Computed values

tetragonal CdGeN2 (space group I-42d, #122) was studied in the Wannier-Mott model (on r2SCAN's masses and permittivity), where its radius of the exciton by the Wannier-Mott model equals 33.4 Å and its binding energy of the exciton by the Wannier-Mott model equals 0.034 eV. orthorhombic InF (indium fluoride) (space group Cmcm, #63) was studied in the Wannier-Mott model (on r2SCAN's masses and permittivity), where its radius of the exciton by the Wannier-Mott model equals 11.3 Å and its binding energy of the exciton by the Wannier-Mott model equals 0.104 eV. Within the Wannier-Mott model (on r2SCAN's masses and permittivity), α-MgLiN (space group F-43m, #216) is found to have a radius of the exciton by the Wannier-Mott model of 11.6 Å and a binding energy of the exciton by the Wannier-Mott model of 0.137 eV. orthorhombic Ca2CdAs2 (calcium cadmium arsenide) (space group Cmc21, #36) was studied in the Wannier-Mott model (on r2SCAN's masses and permittivity), where its radius of the exciton by the Wannier-Mott model equals 48.7 Å and its binding energy of the exciton by the Wannier-Mott model equals 0.016 eV. Within the Wannier-Mott model (on r2SCAN's masses and permittivity), tetragonal Na2ZnGe5 (sodium zinc germanide) (space group I-42d, #122) is found to have a radius of the exciton by the Wannier-Mott model of 50.2 Å and a binding energy of the exciton by the Wannier-Mott model of 0.008 eV. Within the Wannier-Mott model (on r2SCAN's masses and permittivity), tetragonal PbCs2I2Br2 (space group I4/mmm, #139) is found to have a radius of the exciton by the Wannier-Mott model of 14.2 Å and a binding energy of the exciton by the Wannier-Mott model of 0.135 eV. CsCuIn2S4 (space group P-4m2) was studied in the Wannier-Mott model (on r2SCAN's masses and permittivity), where its radius of the exciton by the Wannier-Mott model equals 19.9 Å and its binding energy of the exciton by the Wannier-Mott model equals 0.060 eV. Within the Wannier-Mott model (on r2SCAN's masses and permittivity), SrSnSe2 (space group C2/c) is found to have a radius of the exciton by the Wannier-Mott model of 31.9 Å and a binding energy of the exciton by the Wannier-Mott model of 0.025 eV. monoclinic Hg2I3Cl (space group C2, #5) was studied in the Wannier-Mott model (on r2SCAN's masses and permittivity), where its radius of the exciton by the Wannier-Mott model equals 15.3 Å and its binding energy of the exciton by the Wannier-Mott model equals 0.090 eV. Within the Wannier-Mott model (on r2SCAN's masses and permittivity), cubic Ca3AsBr3 (space group Pm-3m, #221) is found to have a radius of the exciton by the Wannier-Mott model of 12.5 Å and a binding energy of the exciton by the Wannier-Mott model of 0.124 eV. tetragonal Li2MgSnSe4 (lithium magnesium tin selenide) (space group I-42m, #121) was studied in the Wannier-Mott model (on r2SCAN's masses and permittivity), where its radius of the exciton by the Wannier-Mott model equals 14.0 Å and its binding energy of the exciton by the Wannier-Mott model equals 0.104 eV. Within the Wannier-Mott model (on r2SCAN's masses and permittivity), orthorhombic LiCu3O2 (lithium copper oxide) (space group Ibam, #72) is found to have a radius of the exciton by the Wannier-Mott model of 19.9 Å and a binding energy of the exciton by the Wannier-Mott model of 0.048 eV. orthorhombic Ga2InP4H3 (space group Cmc21, #36) was studied in the Wannier-Mott model (on r2SCAN's masses and permittivity), where its radius of the exciton by the Wannier-Mott model equals 30.4 Å and its binding energy of the exciton by the Wannier-Mott model equals 0.032 eV. Within the Wannier-Mott model (on r2SCAN's masses and permittivity), KZnSb (space group Pnma) is found to have a radius of the exciton by the Wannier-Mott model of 49.7 Å and a binding energy of the exciton by the Wannier-Mott model of 0.012 eV. Ga2GeTe (space group I-42d) was studied in the Wannier-Mott model (on r2SCAN's masses and permittivity), where its radius of the exciton by the Wannier-Mott model equals 240.9 Å and its binding energy of the exciton by the Wannier-Mott model equals 0.002 eV. Within the Wannier-Mott model (on r2SCAN's masses and permittivity), orthorhombic BaICl (space group Pnma, #62) is found to have a radius of the exciton by the Wannier-Mott model of 5.8 Å and a binding energy of the exciton by the Wannier-Mott model of 0.335 eV.